DFT results

PdAuSn2 (space group P-3m1); r²SCAN; average volume per atom 21.3 Å³ per atom
MgCdO2 (space group R-3m); HSE06; total magnetic moment per atom 0.00 Bohr magnetons per atom
LaMgH5 (space group Cmcm); HSE06; computed bandgap 2.43 eV
HoCrO3 (space group Pnma); r2SCAN+U; bulk modulus 212 GPa
AgAsO3 (space group R-3); derived from a search for surface states (r2SCAN) (remark: may differ on a face or cut of like energy); surface-to-bulk band gap ratio (semilocal DFT) 100 %
RbInTe2 (space group I4/mcm); r²SCAN; ΔEf -0.91 eV per atom
Sb3AsTe6 (space group R3m), (10-17) surface; r²SCAN; E_surf 0.21 J/m2
Cs7BaPd4I24 (space group Fmm2); HSEsol; ΔEf -0.96 eV per atom
MgAuIn (space group P-62m), (10-11) surface; r2SCAN+rVV10; E_surf 0.88 J/m2
(10-11) CaAg2Se2 surface (space group P-3m1), atoms: as cut; r2SCAN+rVV10; ionization potential (semilocal DFT) 4.20 eV; EA (semi-local DFT) 3.19 eV
Y3Si6N11 (space group P4bm), Cu_i; r2SCAN, against HSE06's band edges; donor transition level below the conduction band minimum 0.76 eV; acceptor level above the VBM 3.55 eV; deepest defect transition level, from the nearer of the VBM and CBM 0.86 eV
NiSO4 (space group Cmcm); r2SCAN+rVV10; elongation of the crystal's equilibrium form 1.01; flatness of the equilibrium crystal shape 1.32; average surface energy γ_avg of the Wulff particle 0.88 J/m2; E_f of a 5 nm nanoparticle -1.386 eV per atom; equilibrium crystal shape (ECS) sphericity Ψ 0.92
ZrNb3In2C2 (space group P3m1); r²SCAN; average volume per atom 16.4 Å³ per atom
(112) La3Tb surface (space group I4/mmm); r²SCAN; E_surf 0.80 J/m2
6H-SiC (space group P63mc), N on Si's site; the study of a defect in HSE06 (with r2SCAN's lattice and size correction); EC − ED (HSE06) 0.98 eV; HSE06 defect acceptor level above the VBM 2.24 eV; HSE06 ionization energy of the deepest defect level, measured from the nearer band edge 0.98 eV
(2-10) Be8PbSn7As12P4 surface (space group P1); r²SCAN; E_surf 0.86 J/m2
vanadomalayaite (CaVSiO5); HSE06; maximum magnetic moment on an individual atom 0.77 μ_B; saturation magnetization 0.00 T; E(lowest non-FM order) − E(FM) -1 meV per magnetic atom
Th3Ni3Ge4 (space group I-43d); r²SCAN; average volume per atom 19.8 Å³ per atom
SrMg31Ge16 (space group I-43m); B3LYP; computed bandgap 1.28 eV
L21 Rh2MnAl; r²SCAN; modulus of rigidity (G) 94 GPa; elastic modulus 243 GPa
Pd2SbPo (space group P-6m2); r2SCAN+rVV10; total magnetic moment per atom 0.00 Bohr magnetons per atom
(010) CrVMoO7 surface (space group P-1); r2SCAN+U; energy of adsorption Ead of H bound to an anion -0.37 eV
antiperovskite Mg3SbN, Na_Mg; a hydrogen-like model (on r2SCAN's band mass) (remark: a hydrogen-like estimate); HSE06 defect acceptor level above the VBM 0.01 eV; HSE06 ionization energy of the deepest defect level, measured from the nearer band edge 0.01 eV
Sr2Ca2Bi2O (space group I4/mmm); r2SCAN+rVV10; elongation of the crystal's equilibrium form 1; flatness of the equilibrium crystal shape 1.66; surface area fraction of the dominant form on the equilibrium crystal shape 43 %; average surface energy γ_avg of the Wulff particle 0.71 J/m2; E_f of a 5 nm nanoparticle -1.629 eV per atom; equilibrium crystal shape (ECS) sphericity Ψ 0.87